First-principles data

ordered Cd$_{0.5}$Hg$_{0.5}$S$_{0.5}$Te$_{0.5}$ in Pmm2, +0.8% (001) biaxial strain; DFT-r2SCAN; atomic volume: 30.3 A^3/atom
Co$_{8}$RhPt in P4/m; DFT-r2SCAN; total magnetic moment per atom: 1.67 μ_B/atom
M-type LuTaO4 in C2/c, -1% uniaxial strain along [001]; DFT-HSE06; theoretical bandgap: 5.75 eV
Th$_{3}$P$_{4}$ in R$\bar{3}$m; DFT-PBEsol; E$_{form}$: -1.17 eV/atom; vs observed: Th3P4 (I-43d): formation enthalpy = -273 kcal/mol (single crystal, 298 K)
Cu$_{2}$HfSTe$_{2}$ in C2/m; DFT-PBEsol; bulk modulus K: 53 GPa
HgBiOSe in C2; AM05 (remark: doubtful: it includes the strain energy of another functional's geometry); E$_{form}$: -0.61 eV/atom
CsAsS$_{2}$ in R$\bar{3}$m; DFT-HSE06; mass density: 4.410 g/cc; avg. NN distance r$_{NN}$: 2.817 Å; cell length a: 3.863 Å; unit cell dimension c: 23.77 Å; mean distance between the arsenic site and the 6 closest atoms: 2.615 Å
La$_{3}$AgO$_{6}$ in P2/m; DFT-HSE06; theoretical minimum direct band gap: 2.615 eV; hole conductivity effective mass (directional harmonic mean): 3.107 m₀
CoNiAgIr in Pmm2, at the lattice parameters of CoNiAgCu; DFT-r2SCAN; theoretical bandgap: 0.00 eV
MgHfPtZn in F$\bar{4}$3m, -1.5% (001) biaxial strain; MACE-MPA-0 (machine-learned potential) (remark: without LO-TO splitting); highest Γ-point phonon frequency: 265 cm^-1
Sc2OSeF2 in R-3m; DFT-r2SCAN; lowest optical phonon frequency at Γ (imaginary shown as negative): 84.12 cm^-1
Au$_{2}$AsPO$_{8}$ in C2; DFT (LDA); atomic volume: 14.0 A^3/atom
Sr$_{3}$AsFBr$_{2}$ in P4/mmm; DFT-PBEsol; E$_{form}$: -2.10 eV/atom
ordered BeSiP$_{1.5}$As$_{0.5}$ in C2; PET-OMAD-S (machine-learned potential); arithmetic mean of the Voigt and Reuss shear moduli: 59.47 GPa; isotropic Young's modulus in the Voigt–Reuss–Hill (VRH) scheme: 146.0 GPa; Poisson's ratio (Voigt–Reuss–Hill average): 0.227; polycrystalline longitudinal elastic wave velocity v$_{l}$: 7.556 km s⁻¹; polycrystalline shear wave velocity: 4.488 km s⁻¹; Debye temperature from elastic wave velocities: 575.2 K
ordered Zr$_{0.75}$Ti$_{0.25}$AgIn in P$\bar{4}$3m; DFT-PBEsol; E$_{form}$: -0.07 eV/atom
Ta2AuAl in P4/mmm; DFT-HSE06 (remark: without LO-TO splitting); highest Γ-point phonon frequency: 355 cm^-1
NaCl-type AlAs; PBEsol+SOC; electronic density of states near the Fermi level (within about 0.2 eV): 0.394 states/eV per atom; Fermi velocity averaged over the Fermi surface: 7.336 10⁵ m/s
CuTlO$_{2}$ in R$\bar{3}$m; DFT (LDA); electronic density of states near the Fermi level (within about 0.2 eV): 0.604 states/eV per atom; Fermi velocity averaged over the Fermi surface: 1.536 10⁵ m/s
BaCoNiSb$_{2}$ in I$\bar{4}$m2; DFT-PBEsol (remark: without LO-TO splitting); highest Γ-point phonon frequency: 222 cm^-1
Ni$_{2}$AgIn in P4/mmm; DFT-r2SCAN; E$_{form}$: 0.04 eV/atom
HfTiNbN$_{3}$ in I4mm; DFT-PBEsol; atomic volume: 10.5 A^3/atom
Co$_{2}$Al$_{2}$Si in P$\bar{3}$m1; r²SCAN-L; electronic density of states near the Fermi level (within about 0.2 eV): 0.618 states/eV per atom
SrCuGe in P$\bar{6}$m2; DFT-r2SCAN; electron-phonon resistivity at 300 K: 21.6 micro-ohm cm
Ta$_{2}$Nb$_{2}$W$_{4}$BC$_{3}$ in Cm; DFT-PBEsol; theoretical bandgap: 0.00 eV